First-principles data

| Formula | Space group | System | Functional | Remark | Result |
|---|---|---|---|---|---|
| amorphous SiO2 with 4.1 OH per nm² | - | reaction Ru(tmm)(CO)3 → Ru(tmm)(CO)2* + CO (Ru(tmm)(CO)3 = tricarbonyl(trimethylenemethane)ruthenium) at a full inhibitor layer of tris(dimethylamino)(methyl)silane (bound by SiMe(NMe2)3 + H* → SiC5H15N2* + C2H7N; 1.4 per nm²), 1.45 nm² cell | r2SCAN+rVV10 | not checked against measurements; one patch of a glass that a learned potential made; the slab has a lower form | transition-state energy (relative to the separated reactants) 1.27 eV; activation barrier (from the adsorbed state) 1.91 eV; shift of the transition-state energy by the inhibitor (inhibited less uninhibited surface, each at its best site) 0.24 eV; reaction energy (from the separated reactants to the adsorbed products) 1.17 eV; reaction energy (from the separated reactants to the separated products) 0.98 eV |
| amorphous-phase InGaZnO4 | - | Ga atom (bonded to 4 O; 3.86 Å from the defect) at interstitial H (charge -1; as H on metal; nearest metals Ga at 1.6 Å, Zn at 2.9 Å, Ga at 3.2 Å, In at 3.2 Å and Ga at 3.3 Å) | LAK on r2SCAN geometries | such values missed their lab check; a learned potential made the glass; usually not the lowest form at this charge | quadrupole coupling C_Q of ⁷¹Ga 27.8 MHz |
| Mo substituting for Ti in amorphous Ti47N33O20 | - | averaged over sites | PBEsol on r2SCAN geometries | not checked against measurements; a learned potential made the glass; sites were chosen for an easy hop of the host's atom | binding energy to a neighbouring Ti vacancy (positive if they attract) -0.14 eV |
| hydroxylated α-Al2O3(0001) termination with 15.3 μ-OH/nm² | - | O atom (bonded to W) of intact adsorbed WOF4, adsorbed at an areal density of 0.73/nm² | r2SCAN ΔSCF on r2SCAN+rVV10 geometries | not checked against measurements; less sure, as electrons probably drifted into a level that the hole pulls down | core-level O 1s binding-energy shift (relative to O bonded to W in gaseous WOF4) -2.97 eV; final-state (screening) part of the O 1s shift (relative to O bonded to W in gaseous WOF4) -1.39 eV |
| 3C-SiC | - | Mo-for-Si substitution (Mo_Si), q = +2 | DFT-PBEsol | from a small supercell, whose images affect the defect strongly | on-site force constant of Mo (in any direction) 32.8 eV/Å² |
| a-InGaZnO (In:Ga:Zn = 3:1:1) | - | O atom (neighbours Ga at 1.84 Å (which has 4 O), In at 2.08 Å (5 O), In at 2.16 Å (6 O)), pristine structure from quench run 4, 1 eV line broadening, absolute energy scale set by the measured peak of ZnO | LAK with a full core hole on r2SCAN geometries | such values missed their lab check; a learned potential made the glass | onset of the O K-edge absorption (where the cross-section reaches 0.25 Mb) 531.60 eV; centroid of the O K-edge absorption (over 528 to 548 eV) 538.35 eV; peak energy of the O K-edge absorption (1st of 2 peaks) 533.5 eV; peak energy of the O K-edge absorption (2nd of 2 peaks) 538.8 eV |
| uncovered (0001) face of ruthenium | - | C atom (bonded to H, 2 C and Ru, and to Ru of the surface; one of 2 alike) of intact adsorbed (benzene)(1,3-cyclohexadiene)ruthenium, adsorbed at an areal density of 0.99/nm² | PBEsol ΔSCF on r2SCAN+rVV10 geometries | not checked against measurements; partly dissociated, with a bond stretched by over 18%; at best metastable, as a reacted form is lower | core-level C 1s binding-energy shift (relative to C bonded to H, 2 C and Ru in gaseous Ru(C6H6)(chd), 1.41, 1.42 and 2.21 Å from its heavy neighbours, after adding the adsorbate-free surface's work function) -0.88 eV |
| beta-Ga2O3 | C2/m | Sc-for-Ga substitution (Sc_Ga), defect charge 0, Ga site with CN = 6, host d(Ga–O) = 1.94–2.07 Å | DFT-r2SCAN | such values missed their lab check | initial-state O 1s binding-energy shift from the perfect crystal (mean over 3 atoms 2.0 Å from the defect's centre) -0.18 eV; initial-state O 1s binding-energy shift from the perfect crystal (one atom 2.1 Å from the defect's centre) -0.23 eV; initial-state O 1s binding-energy shift from the perfect crystal (mean over 2 atoms 2.2 Å from the defect's centre) -0.18 eV; initial-state O 1s binding-energy shift from the perfect crystal (one atom 3.3 Å from the defect's centre) 0.10 eV; initial-state O 1s binding-energy shift from the perfect crystal (one atom 3.5 Å from the defect's centre) 0.04 eV |
| La4C2Cl5 | Immm | r2SCAN structure, axes a < b < c | DFT-r2SCAN | without dispersion, so weakly bound layers or chains may lie too far apart | product ρλ of resistivity and mean free path (constant mean free path, along a) 24.7 ×10⁻¹⁶ Ω m²; product ρλ of resistivity and mean free path (constant mean free path, along b) 221 ×10⁻¹⁶ Ω m²; product ρλ of resistivity and mean free path (constant mean free path, along c) 3470 ×10⁻¹⁶ Ω m²; product ρλ of resistivity and mean free path (constant mean free path, from the conductivity's mean over directions) 66.3 ×10⁻¹⁶ Ω m² |
| amorphous In-Ga-Zn oxide (In:Ga:Zn = 1:2:1) | - | O atom (of those within 4 Å) whose 1s level changes most at an O vacancy holding one H (charge -1; with two electrons trapped on metals) | LAK on r2SCAN geometries | such values missed their lab check; a learned potential made the glass; some sites may ionize in a larger cell; some sites aren't minima in HSE06; some sites include a lasting rearrangement of the glass; most sites are probably less stable than at charge +1 | size of the quadrupole coupling C_Q of ¹⁷O (mean over 12 sites) 3.90 MHz; size of the quadrupole coupling C_Q of ¹⁷O (lowest of 12 sites) 2.00 MHz; size of the quadrupole coupling C_Q of ¹⁷O (highest of 12 sites) 5.35 MHz; scatter (1σ) of the size of the quadrupole coupling C_Q of ¹⁷O (over 12 sites) 1.05 MHz |
| cobalt-doped HfO2 in the polar Pca2_1 phase, Co on 9.38% of cation sites with compensating V_O on 4.69% of O sites | - | 0 GPa, Hf29Co3O61 quasirandom supercell, single configuration | r2SCAN+rVV10 | - | mean Born effective charge of Co 2.31 e; mean Born effective charge of Hf 5.15 e; mean Born effective charge of O -2.56 e |
| surface vacancy V_Al on Al-terminated Al3Hf(001) (D0_22 structure) | - | surface atoms repositioned to the most stable arrangement identified in the cell of the ideal termination | DFT-PBEsol | not checked against measurements | effective formation energy (against the bulk, stoichiometric crystal at 300 °C) 0.33 eV |